r2SCAN meta-GGA gives Al3As2Ga3P4 (Cm) (remark: doubtful: it includes the strain energy of another functional's geometry) a formation energy of -0.59 eV per atom.

r2SCAN+rVV10 predicts that ThSc3 (Pm-3m) has a volume of 26.3 Å³ per atom.

GGA-PBEsol gives an O_i (q = 0) center in SeTeZn2 (Cm) (-1.5% biaxial strain in the (11-20) plane, 32-atom supercell) a largest shift of a host atom of 0.538 Å.

DFT-LDA predicts that the (0 1 0) facet of CdSe2Zn (Cm) (slab thickness = 10.3 Å) has an electron affinity of 4.21 eV.